Simulation summary

Formula & Space group & Case & Theory & Remark & Result \\
\hline
CaNb2O6 & C2/m & - & DFT (PBEsol) & - & elastic Debye temperature 469.2 K \\
Rh2CoAl4 & P4/mmm & neutral Al vacancy, 28-atom cell & MS0 & - & density of states within about 0.4 eV of the Fermi level 0.326 states/eV per atom \\
AlSc2Y & P4mm & - & DFT (PBEsol) & - & bulk modulus 60 GPa \\
(11-20) CaHgI2 surface & R-3m & d_slab = 19.7 Å & DFT (PBEsol) & - & surface energy 0.21 J/m² \\
(010) AuCa4N2Sn surface & Amm2 & d_slab = 7.0 Å & HSE06 hybrid DFT & doubtful: it includes the strain energy of another functional's geometry & surface energy 1.06 J/m² \\
Rh2Pt & I4/mmm & neutral Pt-on-Rh antisite, 27-atom cell & HSEsol & - & density of states within about 0.4 eV of the Fermi level 1.064 states/eV per atom \\
(100) GaPSbSr2 surface & P2_1/m & d_slab = 13.9 Å & r2SCAN meta-GGA & - & calculated band gap 0.00 eV \\
(110) Cu2ZnZr surface & Fm-3m & d_slab = 4.3 Å & r2SCAN meta-GGA & - & work function 4.16 eV \\
(100) K2NiF4-type Ca2O4Si surface & I4/mmm & d_slab = 3.6 Å & DFT (PBEsol) & - & surface energy 1.03 J/m² \\
ClCrS & P3m1 & freestanding sheet, N = 3 layers & r²SCAN+rVV10 & - & cleavage energy 0.33 J/m² \\
(110) As2CrMo surface & Pmc2_1 & d_slab = 8.7 Å & DFT (PBEsol) & doubtful & mean distance to the nearest neighbour 2.414 Å; distance between the film's outermost nuclei 7.820 Å; shortest distance between two atoms 2.357 Å \\
As3Pd4Sr2 & I-4m2 & - & DFT-LDA & - & density of states within about 0.4 eV of the Fermi level 0.439 states/eV per atom \\
(10-10) Ga2InRhSc4 surface & R-3m & d_slab = 6.8 Å & HSE06 hybrid DFT & - & work function 3.51 eV \\
MgTiPtPd & F-43m & neutral Pt-on-Mg antisite, 32-atom cell & rev-vdW-DF2 & - & density of states within about 0.4 eV of the Fermi level 0.797 states/eV per atom \\
Hf2S3Se3Sn & P3m1 & neutral S-site vacancy (site 2 of 3), 63-atom host supercell, chemical potentials taken from the elemental phases & rVV10 & - & formation energy 1.68 eV \\
(100) GdKO3Pd surface & C2/m & d_slab = 18.8 Å & HSEsol & - & ionization potential 4.28 eV \\